First-principles data

intermetallic Ba3Pd4In2 [C2/m] / r2SCAN / principal component of the electric field gradient at the indium site -7.01 ×10²¹ V/m² / In-site field-gradient asymmetry parameter 0.42 / modulus of the indium nuclear quadrupole coupling e²Qq/h 131 MHz / frequency of the uppermost In NQR line 21.5 MHz
intermetallic CaLa2Mg [P4/mmm] / r2SCAN / R at λ = 450 nm 54 % / R at λ = 550 nm 61 % / R at λ = 633 nm 65 % / R at λ = 650 nm 65 %
Sc4SnC2Te [P-6m2] / r2SCAN / G-modulus 64.5 GPa / Young's modulus 160 GPa / Poisson's ratio (μ) 0.24 / mass per unit volume 5.12 g cm⁻³ / hydrostatic bulk modulus 102 GPa / universal anisotropy 0.00
barium strontium bismuth oxide (Ba2SrBiO6) [P-31c] / r2SCAN / g(E_F) 0.67 per eV per atom
Bi2TeO6 [Cmce] / r2SCAN / mass per unit volume 8.81 g cm⁻³
intermetallic Sc5NbZn4 [P4/mmm] / r2SCAN / resistivity–mean free path product along the worst axis 21.2 ×10⁻¹⁶ Ω m²
CdPoI6 [C2/m] / r2SCAN+rVV10 / nearest-neighbour Cd–I distance 3.01 Å / nearest-neighbour Po–I distance 3.01 Å
yttrium molybdenum chromium carbide (Y2MoCrC3) [Cm] / r2SCAN / E_form -0.4 eV atom⁻¹
BiZnCrO5 [P21/c] / r2SCAN+U / n(Cr 3d) per atom summed over filled states 3.9 / band center ε_3d − E_VBM of occupied Cr states -4.69 eV / n(O 2p) per atom summed over filled states 4.9 / band center ε_2p − E_VBM of occupied O states -4.03 eV
intermetallic ZrV4W [F-43m] / r2SCAN / V–V nearest-neighbor distance 2.52 Å / nearest-neighbour V–W distance 2.96 Å / nearest-neighbour Zr–V distance 2.96 Å
RhTe2 [Pa-3] / r2SCAN / average Bader volume per Rh atom 17.9 Å³ / average Bader volume per Te atom 25.3 Å³
intermetallic La5ZnGa2 [I4/mcm] / r2SCAN / elastic constant C11 62.6 GPa / elastic constant C12 35.7 GPa / elastic constant C13 32.3 GPa / elastic constant C33 39.9 GPa / elastic constant C44 20.6 GPa / elastic constant C66 17.8 GPa